Calculated properties

Ni-Mo compound NiMo in P-6m2, #187
functional: GGA-PBEsol
ρ: 9.908 g/cm^3
mean NN distance: 2.618 Å
lattice parameter a: 2.655 Å
length of lattice vector c: 4.245 Å
average Mo-site bond length (12 nearest neighbors): 2.637 Å